First-principles data

1. bare Ru(0001), surface Ru atom (bonded to 9 Ru, and to Cl and Mo of the adsorbate; level with the adsorbate-free surface's top heavy atom; one of 2 alike) beside the adsorbed product of the step MoCl4* → MoCl3* + Cl* (earlier: MoCl5 dissociates at its bond to Cl), coverage 0.99 per nm²: PBEsol ΔSCF on r²SCAN+rVV10 geometries (remark: its lab check passed, but had no case like this; the product may have lower forms) core-level Ru 3d5/2 binding energy (from the Fermi level, calibrated to one measured line) 279.64 eV, core-level Ru 3d5/2 binding-energy shift (relative to the substrate's own line) -0.35 eV